First-principles data

With DFT (PBEsol), we obtain for orthorhombic PdFe2 intermetallic (space group Immm) (remark: doubtful) a mean NN distance of 2.492 Å, a unit-cell parameter a of 2.783 Å, a lattice constant b of 3.061 Å and a c-axis lattice parameter of 8.924 Å.

Calculations on tetragonal calcium manganese nitride (Ca2Mn2N) (space group P4/mmm) (biaxially strained by +1% in the (001) plane, cell otherwise fixed) with DFT (PBE) yield a mean NN distance of 2.404 Å, a minimum first-shell distance around Mn of 1.872 Å and a first-shell Mn bond distance (max.) of 3.168 Å.

With DFT (PBEsol), we obtain for orthorhombic hafnium titanium niobium nitride (HfTiNbN3) (space group Imm2) (strained +1.5% in shear between [010] and [100]) a mean NN distance of 2.156 Å, a minimum first-shell distance around Hf of 2.168 Å and a first-shell Hf bond distance (max.) of 2.200 Å.

With DFT (PBEsol), we obtain for a 2D sheet of tungsten telluride (WTe2) (in-plane ε_xx = ε_yy = +0.75%) a mean NN distance of 2.731 Å, a geometric thickness (center to center of the outermost atoms) of 4.139 Å, a minimum first-shell distance around W of 2.692 Å and a first-shell W bond distance (max.) of 2.839 Å.

With DFT (PBEsol), we obtain for monoclinic Ir2Co3Ni intermetallic (space group C2/m) (uniaxial ε_[001] = +2.4%, ε_⊥ = 0) a mean NN distance of 2.533 Å, a minimum first-shell distance around Ir of 2.540 Å and a first-shell Ir bond distance (max.) of 2.685 Å.

With PBE+D3(BJ), we obtain for trigonal Bi4Sb2SeTe5 (space group P3m1) (biaxially strained by +3% in the (0001) plane, cell otherwise fixed) a mean NN distance of 3.092 Å, a minimum first-shell distance around Bi of 3.030 Å and a first-shell Bi bond distance (max.) of 3.297 Å.

Calculations on tetragonal AgCuSn intermetallic (space group I4/mmm) (uniaxial ε_[110] = +2.4%, ε_⊥ = 0) with DFT (PBE) yield a mean NN distance of 2.754 Å, a minimum first-shell distance around Sn of 2.813 Å and a first-shell Sn bond distance (max.) of 3.064 Å.

Calculations on Sr2ScMnO5F (space group Pmmm) (on the lattice of Sr2GaMnO5F) with DFT (PBEsol) yield a mean NN distance of 2.023 Å and an average nearest-neighbor distance at the 6-coordinate Sc site of 1.954 Å.

Calculations on rhombohedral SbSeTeY (space group R3m) (same cell size and shape as YBiTeSe) with DFT (PBEsol) yield a mean NN distance of 2.944 Å and an average nearest-neighbor distance at the 3-coordinate Sb site of 2.804 Å.

With DFT (PBE), we obtain for rhombohedral C3Hf2NZr2 (space group R3m) (uniaxial ε_[0001] = +1.5%, ε_⊥ = 0) a mean NN distance of 2.307 Å, a minimum first-shell distance around Zr of 2.294 Å and a first-shell Zr bond distance (max.) of 2.384 Å.

With DFT (PBEsol), we obtain for 21R-SiC (space group R3m) (+6.75% shear strain between [11-20] and [1-100]) a mean NN distance of 1.866 Å, a minimum first-shell distance around Si of 1.865 Å and a first-shell Si bond distance (max.) of 1.913 Å.

With DFT (PBEsol), we obtain for orthorhombic Au2Ca3HgSr3Zn (space group Amm2) (biaxially strained by +2.4% in the (001) plane, cell otherwise fixed) a mean NN distance of 3.164 Å, a minimum first-shell distance around Au of 3.029 Å and a first-shell Au bond distance (max.) of 3.407 Å.

Calculations on monoclinic scandium indium aluminum nitride (Sc3In2AlN6) (space group C2/m) (biaxially strained by +3% in the (001) plane, cell otherwise fixed) with DFT (PBE) yield a mean NN distance of 2.217 Å, a minimum first-shell distance around In of 2.322 Å and a first-shell In bond distance (max.) of 2.410 Å.

Calculations on rhombohedral calcium hafnium arsenide (CaHfAs2) (space group R-3m) (biaxially strained by +1% in the (0001) plane, cell otherwise fixed) with DFT (PBEsol) yield a mean NN distance of 2.774 Å, a minimum first-shell distance around Ca of 2.929 Å and a first-shell Ca bond distance (max.) of 2.929 Å.

Calculations on cubic BrF6Rb2Te (space group Fm-3m) (same cell size and shape as Cs2TeBrF6) with DFT (r2SCAN) yield a mean NN distance of 2.411 Å and an average nearest-neighbor distance at the 12-coordinate Rb site of 3.553 Å.

Calculations on rhombohedral zinc indium aluminum oxide (Zn2InAl3O8) (space group R-3m) (strained +3.6% in shear between [1-100] and [0001]) with DFT (PBEsol) yield a mean NN distance of 1.942 Å, a minimum first-shell distance around O of 1.912 Å and a first-shell O bond distance (max.) of 2.144 Å.

Calculations on antiperovskite BPbSc3 (strained +3% in shear between [110] and [001]) with DFT (r2SCAN) yield a mean NN distance of 2.522 Å, a minimum first-shell distance around B of 2.336 Å and a first-shell B bond distance (max.) of 2.336 Å.

Calculations on monoclinic tin silicide (Sn5Si3) (space group Cm) (strained +0.75% in shear between [010] and [001]) with DFT (r2SCAN) yield a mean NN distance of 2.631 Å, a minimum first-shell distance around Si of 2.586 Å and a first-shell Si bond distance (max.) of 2.668 Å.

With DFT (PBEsol), we obtain for B2 MgTl (biaxially strained by +1.5% in the (001) plane, cell otherwise fixed) a mean NN distance of 3.163 Å, a minimum first-shell distance around Mg of 3.163 Å and a first-shell Mg bond distance (max.) of 3.163 Å.

Calculations on CuAu-ordered AgInSe2 (space group P-4m2) (+3% biaxial strain in the (110) plane, other dimensions held) with DFT (PBEsol) yield a mean NN distance of 2.658 Å, a minimum first-shell distance around Se of 2.658 Å and a first-shell Se bond distance (max.) of 2.659 Å.

With DFT (PBEsol), we obtain for monoclinic niobium chromium phosphide (NbCrP8) (space group C2) (same cell size and shape as VCrP8) a mean NN distance of 2.199 Å and an average nearest-neighbor distance at the 6-coordinate Nb site of 2.405 Å.

With DFT (r2SCAN), we obtain for monoclinic GeOP2Si (space group P21) (biaxially strained by +1.5% in the (010) plane, cell otherwise fixed) a mean NN distance of 1.922 Å, a minimum first-shell distance around Ge of 1.831 Å and a first-shell Ge bond distance (max.) of 1.831 Å.

With DFT (PBEsol), we obtain for SnSi2O6 (space group C222) (on the lattice of Si2GeO6) a mean NN distance of 1.634 Å and an average nearest-neighbor distance at the 4-coordinate Sn site of 1.918 Å.

Calculations on CuAu-ordered GaInSb2 (space group P-4m2) (uniaxial ε_[100] = +1.6%, ε_⊥ = 0) with DFT (PBEsol) yield a mean NN distance of 2.719 Å, a minimum first-shell distance around Ga of 2.684 Å and a first-shell Ga bond distance (max.) of 2.698 Å.

With DFT (PBE), we obtain for orthorhombic tungsten molybdenum nitride (W5MoN6) (space group Pmm2) (strained +0.75% in shear between [010] and [001]) a mean NN distance of 2.168 Å, a minimum first-shell distance around Mo of 2.226 Å and a first-shell Mo bond distance (max.) of 2.358 Å.

With DFT (PBE), we obtain for a 2D sheet of HfMnPTe2 a mean NN distance of 2.633 Å, a geometric thickness (center to center of the outermost atoms) of 6.477 Å, a unit-cell parameter a of 3.712 Å, a lattice constant b of 6.485 Å and an average nearest-neighbor distance at the 6-coordinate Mn site of 2.658 Å.

With PBE+D3(BJ), we obtain for MoSnS3Se (space group P3m1) (on the lattice of VSnS3Se) a mean NN distance of 2.515 Å and an average nearest-neighbor distance at the 6-coordinate Mo site of 2.517 Å.

With DFT (PBE), we obtain for tetragonal cesium lead tin chloride (Cs2PbSnCl6) (space group P4/mmm) (strained +0.75% in shear between [110] and [001]) a mean NN distance of 3.056 Å, a minimum first-shell distance around Pb of 2.839 Å and a first-shell Pb bond distance (max.) of 2.884 Å.

With DFT-LDA, we obtain for tetragonal Al2AsInSb2 (space group I-4m2) (same cell size and shape as InGa2AsSb2) a mean NN distance of 2.584 Å and an average nearest-neighbor distance at the 4-coordinate Al site of 2.565 Å.

With DFT (PBEsol), we obtain for tetragonal tantalum germanide (Ta5Ge3) (space group I4/mcm) (same cell size and shape as Mo5Ge3) a mean NN distance of 2.553 Å and a mean radius of the first coordination shell around the tantalum site of 2.773 Å.

With DFT-LDA, we obtain for monoclinic lanthanum gallium aluminum oxide (La2GaAlO6) (space group C2/m) (biaxially strained by +1% in the (001) plane, cell otherwise fixed) a mean NN distance of 2.005 Å, a minimum first-shell distance around Al of 1.896 Å and a first-shell Al bond distance (max.) of 1.900 Å.

Calculations on rhombohedral BiGePPb (space group R3m) (same cell size and shape as PbSnPBi) with DFT (PBE) yield a mean NN distance of 2.762 Å and an average nearest-neighbor distance at the 4-coordinate Ge site of 2.834 Å.